- Cu2As (P4/nmm), (101) top surface, current in that plane and perpendicular to [010], single crystal with fully diffuse surfaces: r2SCAN + a Boltzmann size-effect model (remark: not checked against measurements; its bulk resistivity comes from a calculation that missed its lab check) electrical resistivity as a 5 nm thin film at 295 K 26.2 μΩ cm, electrical resistivity as a 10 nm thin film at 295 K 21.2 μΩ cm, electrical resistivity as a 20 nm thin film at 295 K 18.5 μΩ cm
- CrB-type vanadium monoboride (Cmcm, orthorhombic), (111) top surface, current in that plane and perpendicular to [10-1], single crystal with fully diffuse surfaces: r2SCAN + a Boltzmann size-effect model (remark: not checked against measurements; its bulk resistivity comes from a calculation that missed its lab check) electrical resistivity as a 5 nm thin film at 295 K 19.2 μΩ cm, electrical resistivity as a 10 nm thin film at 295 K 14.3 μΩ cm, electrical resistivity as a 20 nm thin film at 295 K 11.5 μΩ cm
- Li2AuGa (F-43m, cubic), (111) top surface, current in that plane and perpendicular to [10-1], single crystal with fully diffuse surfaces: r2SCAN + a Boltzmann size-effect model (remark: not checked against measurements; its bulk resistivity comes from a calculation that missed its lab check) electrical resistivity as a 5 nm thin film at 295 K 17.1 μΩ cm, electrical resistivity as a 10 nm thin film at 295 K 12.8 μΩ cm, electrical resistivity as a 20 nm thin film at 295 K 10.5 μΩ cm
- Y2Rh3Ge (R-3m), (0001) top surface, current along [11-20], single crystal with fully diffuse surfaces: r2SCAN + a Boltzmann size-effect model (remark: not checked against measurements; its bulk resistivity comes from a calculation that missed its lab check) electrical resistivity as a 5 nm thin film at 295 K 64.2 μΩ cm, electrical resistivity as a 10 nm thin film at 295 K 51.7 μΩ cm, electrical resistivity as a 20 nm thin film at 295 K 45.3 μΩ cm
- SrCu2Si2 (I4/mmm, tetragonal), (001) top surface, current in that plane and perpendicular to [100], single crystal with fully diffuse surfaces: r2SCAN + a Boltzmann size-effect model (remark: not checked against measurements; its bulk resistivity comes from a calculation that missed its lab check) electrical resistivity as a 5 nm thin film at 295 K 23.9 μΩ cm, electrical resistivity as a 10 nm thin film at 295 K 18.2 μΩ cm, electrical resistivity as a 20 nm thin film at 295 K 14.9 μΩ cm
- V3B2 (P4/mbm, tetragonal), (111) top surface, current along [10-1], single crystal with fully diffuse surfaces: r2SCAN + a Boltzmann size-effect model (remark: not checked against measurements; its bulk resistivity comes from a calculation that missed its lab check) electrical resistivity as a 5 nm thin film at 295 K 25.9 μΩ cm, electrical resistivity as a 10 nm thin film at 295 K 18.7 μΩ cm, electrical resistivity as a 20 nm thin film at 295 K 14.7 μΩ cm
- ZrSi2-type LuGe2, (101) top surface, current in that plane and perpendicular to [10-1], single crystal with fully diffuse surfaces: r2SCAN + a Boltzmann size-effect model (remark: not checked against measurements; its bulk resistivity comes from a calculation that missed its lab check) electrical resistivity as a 5 nm thin film at 295 K 74.2 μΩ cm, electrical resistivity as a 10 nm thin film at 295 K 59.5 μΩ cm, electrical resistivity as a 20 nm thin film at 295 K 52.4 μΩ cm
- TaPd2 (Immm, orthorhombic), (011) top surface, current along [100], single crystal with fully diffuse surfaces: r2SCAN + a Boltzmann size-effect model (remark: not checked against measurements; its bulk resistivity comes from a calculation that missed its lab check) electrical resistivity as a 5 nm thin film at 295 K 22.5 μΩ cm, electrical resistivity as a 10 nm thin film at 295 K 17.6 μΩ cm, electrical resistivity as a 20 nm thin film at 295 K 15.1 μΩ cm